Calculations on the orthorhombic SmOF (001) surface (space group Pnma) (thickness t = 3.4 Å) with DFT (r2SCAN) yield an ionization potential (IP) of 5.85 eV.

With hybrid DFT (HSE06), we obtain for the (010) facet of imiterite (Ag₂HgS₂) (space group P2₁/c) (thickness t = 7.9 Å) a surface energy γ of 0.39 J/m².

With hybrid DFT (HSE06), we obtain for a neutral Rh-on-V antisite in VRh7 (space group Fm-3m) (32-atom cell, Rh-rich) (remark: doubtful: it includes the strain energy of another functional's geometry) an energy of formation of -0.25 eV.

With hybrid DFT (HSE06), we obtain for a neutral Ca vacancy in CaFeSbO5 (space group C2/c) (32-atom cell) a computed width of the largest electronic gap close to E_F of 1.531 eV, a computed ε(lowest unoccupied) − ε(highest occupied) of 0.000 eV, a total spin moment m_s of the cell of 0.000 μB and a largest local magnetic moment (spin contribution) of 4.118 μB.

With r2SCAN+rVV10, we obtain for the cubic Rb₂MnHgCl₆ (100) surface (space group Fm3̄m) (thickness t = 14.4 Å) (remark: not the ground state) a largest local magnetic moment (spin contribution) of 4.477 μB.

With hybrid DFT (HSE06), we obtain for a (100) film of EuZnSbF (about 8 Å thick, with P for the outermost Sb) an ionization potential (IP) of 3.00 eV.

Calculations on the orthorhombic Pd₅CuGa₆ (010) surface (space group Cmmm) (thickness t = 6.5 Å) with HISS yield a work function φ of 4.81 eV.

Calculations on a neutral Zr vacancy (14-fold site) in Zr6NiGa2 (space group P-62m) (27-atom cell) with optB88-vdW yield a DOS near E_F (about ±0.4 eV) of 1.123 states/eV per atom.